We ran WC on Ni5Ag4 (I4/mmm) (remark: doubtful: it includes the strain energy of another functional's geometry) and found that its ΔHf is 0.23 eV atom⁻¹.
When rhombohedral Hg5Zn2Te7 (R-3m, rhombohedral) is calculated with WC (remark: doubtful: it includes the strain energy of another functional's geometry), the ΔHf is -0.13 eV atom⁻¹.
When rhombohedral HgAg4As2 (R-3m, rhombohedral) is calculated with HSE06 (remark: doubtful: it includes the strain energy of another functional's geometry), the ΔHf is 0.15 eV atom⁻¹.
We ran BEEF-vdW on Lu8AsP3Sb4 (I4/mmm) (remark: doubtful: it includes the strain energy of another functional's geometry) and found that its ΔHf is -1.11 eV atom⁻¹.
When hexagonal Mo3Co2Cu3 (P-62m, hexagonal) is calculated with MS1 (remark: doubtful: it includes the strain energy of another functional's geometry), the ΔHf is 0.26 eV atom⁻¹.
When monoclinic PdNi3 (C2/m, monoclinic) (spins ferromagnetic) is calculated with HSE06 (remark: doubtful: it includes the strain energy of another functional's geometry), the ΔHf is -0.18 eV atom⁻¹.
We ran PBEsol on rhombohedral ReB3 (R-3m, rhombohedral) and found that its ΔHf is -0.12 eV atom⁻¹.
We ran HSE06 on rhombohedral CdBe3Se2Te2 (R3m, rhombohedral) and found that its ΔHf is -0.62 eV atom⁻¹.
When monoclinic Mg6S5Se (C2/m, monoclinic) is calculated with LDA (remark: doubtful: it includes the strain energy of another functional's geometry), the ΔHf is -1.54 eV atom⁻¹.
When In3Te2 (R-3m) is calculated with PET-MAD-S 1.6 (machine-learned potential), the ΔHf is -0.35 eV atom⁻¹.
When YLuAu4O8 (I-4) is calculated with PBEsol, the ΔHf is -1.39 eV atom⁻¹.
When tetragonal CoPt3Ni4 (P4/mmm, tetragonal) is calculated with SevenNet-l3i5 (machine-learned potential), the ΔHf is -0.06 eV atom⁻¹.
We ran PET-OMat-S (machine-learned potential) on hexagonal WMnGaC (P-6m2, hexagonal) and found that its ΔHf is -0.07 eV atom⁻¹.
We ran HSE06 on orthorhombic V4Nb2MoWS16 (Amm2, orthorhombic) (remark: doubtful: it includes the strain energy of another functional's geometry) and found that its ΔHf is -1.01 eV atom⁻¹.
We ran r2SCAN on monoclinic Co3Ni3Ge2Si4 (Pm, monoclinic) and found that its ΔHf is -0.25 eV atom⁻¹.
When trigonal NbWMoSe6 (P3m1, trigonal) is calculated with rev-vdW-DF2, the ΔHf is -0.67 eV atom⁻¹.
When PbScAuSe3 (P21/m) is calculated with PET-OMAD-S (machine-learned potential) (remark: doubtful: it relaxed to a cell whose proportions differ from the given one's by over 8%), the ΔHf is -0.86 eV atom⁻¹.
We ran r2SCAN on orthorhombic Ga6AsP5 (C222, orthorhombic) and found that its ΔHf is -0.51 eV atom⁻¹.
When trigonal Pt7Pd2 (P-31m, trigonal) is calculated with PET-OMat-S (machine-learned potential), the ΔHf is -0.02 eV atom⁻¹.
When trigonal Mg3Cd2HgSe6 (P3m1, trigonal) is calculated with PBEsol, the ΔHf is -0.82 eV atom⁻¹.
We ran PBEsol on tetragonal Ag2Cu5 (I4/mmm, tetragonal) and found that its ΔHf is 0.05 eV atom⁻¹.
We ran r2SCAN on monoclinic Cd3ZnS4 (C2/m, monoclinic) and found that its ΔHf is -0.68 eV atom⁻¹.
When HfZrPtS3Se3 (Cm) is calculated with r2SCAN+D3(BJ), the ΔHf is -1.26 eV atom⁻¹.
When NiAuZn10 (Imm2) is calculated with PET-OMat-S (machine-learned potential), the ΔHf is -0.11 eV atom⁻¹.